Crystal & Symmetry & System & Functional & Remark & Result \\
\hline
adsorbed HfCl$_{4}$ on clean GaN(10-10) & - & 1.01 intact molecules per nm² & rev-vdW-DF2//r²SCAN+rVV10 & not checked against measurements & adsorption energy (negative if bound) -3.43 eV \\
D8m pentamolybdenum trisilicide & - & crystal structure from r2SCAN & PBEsol + Boltzmann transport with a constant relaxation time & the same calculation in r2SCAN missed its lab check on Hall coefficients for a constant mean free path & ordinary low-field Hall coefficient R$_{H}$ for B ∥ a at 295 K (negative for electrons) -1.32 ×10⁻¹⁰ m³/C; normal Hall coefficient at 295 K in a weak magnetic field parallel to c (negative for n-type conduction) 1.53 ×10⁻¹⁰ m³/C; orientation-averaged normal Hall coefficient at 295 K (low field, negative for n-type conduction) -0.371 ×10⁻¹⁰ m³/C \\
aqueous conversion of [Ta(C3H7NO2)(OH)5] (octahedral, singlet, ligand bound by 1 carboxyl O, protonated at amine N) to [Ta(C3H6NO2)(OH)4] (octahedral, singlet, ligand bound by 1 amine N and 1 carboxyl O) & - & balanced by liquid water; ligand, in any protonation state: β-alaninate & LC-ωPBE-D3(BJ)/SMD//B3LYP-D4 with no outer waters & not checked against measurements & standard free energy change ΔG° at 25 °C -14.6 kJ mol⁻¹ \\
intermediate in the aqueous cleavage of the Si-Sb bond of SiH2(OH)-SbH2 (a cluster model of antimony-doped silicon) by water & - & 3 further explicit waters, in pure water, direct path with no adduct; at this point: with the bond broken and a new group on the center & ωB97M-V/SMD//B3LYP-D4 & - & IAO charge on the central Si atom 1.38 e; IAO partial charge of the leaving antimony atom -0.46 e \\
monoclinic ZrO2 & P21/c & interstitial O, charge +1, spin 1/2, about C1 symmetry, nucleus: O with 1 O at 1.36 Å and 3 Zr at 2.20 to 2.38 Å, 1.36 Å from the atom with the most spin & DD-PBE0 on HSE06 geometries & this charge is never the stable one & ¹⁷O isotropic hyperfine coupling constant -18.1 MHz; ¹⁷O dipolar hyperfine coupling T (A∥ = a$_{iso}$ + 2T) -34.3 MHz; ¹⁷O quadrupolar coupling constant C$_{Q}$ -15.3 MHz; site spin magnetisation (Voronoi-cell integration) 0.174 electrons \\
the gas-phase insertion MoF6 + SiCl2 → Mo(SiCl2F)F5 & - & - & transition-state theory with Eckart tunneling on r²SCAN-D4//ωB97X-D3(BJ) & the same calculation in ωB97M-V missed its lab check on rates; may be far slower at low pressure & log10 k at 100 °C (high-pressure limit, k in cm³ molecule⁻¹ s⁻¹) -18.2; log10 k at 200 °C (high-pressure limit, k in cm³ molecule⁻¹ s⁻¹) -17.3; log10 k at 300 °C (high-pressure limit, k in cm³ molecule⁻¹ s⁻¹) -16.8; log10 k at 400 °C (high-pressure limit, k in cm³ molecule⁻¹ s⁻¹) -16.3 \\
amorphous In-Ga-Zn oxide (In:Ga:Zn = 1:3:2) & - & Ga atom (bonded to 4 O; 3.89 Å from the defect) at an O vacancy (charge +2; the missing O was bonded to 2 Ga and 1 Zn; nearest metals Ga at 2.3 Å, Zn at 2.7 Å, Ga at 3.2 Å, Ga at 3.4 Å and Zn at 3.5 Å) & r2SCAN & such values missed their lab check; a learned potential made the glass & ⁷¹Ga C_Q -24.5 MHz; quadrupolar asymmetry parameter η$_{Q}$ 0.34 \\
the reactant complex of the gas-phase reaction MoO2Br2 + Si(OSiH3)3 → MoOBr2 + Si(O)(OSiH3)3 & - & doublet; second reactant: a molecular model of an E′ centre, which is a threefold Si with an unpaired electron; surface modeled: silica & ωB97X-D3(BJ) & - & Mo–O separation for the bond that undergoes scission in the reaction 1.67 angstrom; Mayer bond order of the reaction's scissile Mo–O bond 1.90; Si–O separation for the bond created by the reaction 3.02 angstrom; Mayer bond order (MBO) of the Si–O bond created during the reaction 0.00 \\